Calculated properties

We ran rev-vdW-DF2 on Al2B4N5P (P3m1, no. 156) and found that its density of states within about 0.4 eV of the Fermi energy is 0.190 states/eV per atom.
We ran r²SCAN on L10 TiAl (+2.4% biaxial strain in the (100) plane) and found that its wavenumber of the lowest-lying optical phonon at the Brillouin zone centre (negative if imaginary) is 259.9 cm⁻¹.
We ran r²SCAN on TlSe-type KInS2 (I4/mcm, no. 140) (on the lattice of TlInS2) and found that its average nearest-neighbor distance is 2.712 Å and its average nearest-neighbor distance at the 10-coordinate K site is 3.382 Å.
When GaAl5N6 (R32) is calculated with LDA (remark: doubtful: it includes the strain energy of another functional's geometry), the E_form is -1.47 eV/atom.